r2SCAN meta-GGA run on Si, substitutional nickel dopant (NiSi), neutral (remark: rough, as its electronic state depends on the k-points; rough, as an atom is too loosely held to be harmonic) finished: stretching force constant between Ni and Si (the 2 nearest Si) = 7.9 eV/Å², stretching force constant between Ni and Si (the 3rd to 4th nearest Si) = 5.7 eV/Å²